| compound | space group | system | functional | remark | result |
|---|---|---|---|---|---|
| NbVMoO8 | Cm | fluorine at the oxygen position (site 5 of 8), 12.5% F-doped | r2SCAN meta-GGA | - | average bond length at the dopant site (3 nearest neighbors) 2.094 Å; ΔV_atom/V_atom 1.720 % |
| ordered MoS0.75Se0.5Te0.75 | P3m1 | iodine at the tellurium position (site 2 of 3), 1 of 9 replaced | PBE+D3(BJ) | doubtful | average bond length at the dopant site (3 nearest neighbors) 2.743 Å |
| Li2NbBiO6 | R-3 | P substituting for O, 16.7% P | DFT (PBE) | - | average bond length at the dopant site (3 nearest neighbors) 2.412 Å; ΔV_atom/V_atom 36.10 % |
| Hf3TaS3Se5 | - | chlorine at the sulfur position (site 3 of 3) in a sheet, 11.1% Cl-doped | DFT-LDA | - | average bond length at the dopant site (3 nearest neighbors) 2.606 Å; relative change in area per atom 0.150 % |